crystal, symmetry, functional, result
Ca₂Pd₅Cu₂Ag, P4/mbm, r²SCAN, magnitude of the Cu quadrupole coupling constant 35.7 MHz; position of the highest-frequency peak in the copper NQR spectrum 18.1 MHz; zz component of the Ag electric-field-gradient tensor in its principal axis system -7.31 ×10²¹ V/m²; quadrupole asymmetry parameter for silver 0.00
Na₄CrSbO₆, C2, r2SCAN+U, elastic stiffness constant C44 48.5 GPa; elastic stiffness constant C55 51.8 GPa; elastic stiffness constant C66 86.2 GPa; elastic stiffness constant C15 -1.8 GPa; elastic stiffness constant C25 6.5 GPa; elastic stiffness constant C35 2.7 GPa